First-principles data

Mo2W3Ta3 in Immm was studied in r2SCAN+D3(BJ)-ATM+SOC (remark: doubtful: it includes the strain energy of another functional's geometry), where its E_f equals -0.12 eV per atom.

MgRbCsI4 in Cmcm was studied in r2SCAN, where its E_f equals -1.65 eV per atom.

Within RPA@PBEsol, InPtMnTi in F-43m (remark: doubtful: it includes the strain energy of another functional's geometry) is found to have an E_f of -0.42 eV per atom.

lithium metaarsenite in P4/nmm was studied in MACE-MPA-0+D3(BJ) (machine-learned potential), where its E_f equals -1.48 eV per atom.

Hf3SrBa2O9 in Cmmm was studied in SevenNet-0 (machine-learned potential), where its E_f equals -3.41 eV per atom.

Within MACE-MPA-0 (machine-learned potential), MgCdPbSnTe4 in P2/m is found to have an E_f of -0.46 eV per atom.

Within PBEsol, Pt3Ni3Mg2 in Pmmm is found to have an E_f of -0.35 eV per atom.

WLuN3 in C2/m was studied in MS-PBEl (remark: doubtful: it includes the strain energy of another functional's geometry), where its E_f equals -0.79 eV per atom.

Within r2SCAN, Bi4Pt4Zr2Hf in I-42m is found to have an E_f of -0.77 eV per atom.

Within rMS-RPBEl, CuGe in P2_13 (remark: doubtful: it includes the strain energy of another functional's geometry) is found to have an E_f of 0.16 eV per atom.

Within r2SCAN+D3(BJ), Cu2TeBr6 in R-3 is found to have an E_f of -0.54 eV per atom.

CrCuRb2I6 in P-3m1 was studied in r2SCAN, where its E_f equals -1.09 eV per atom.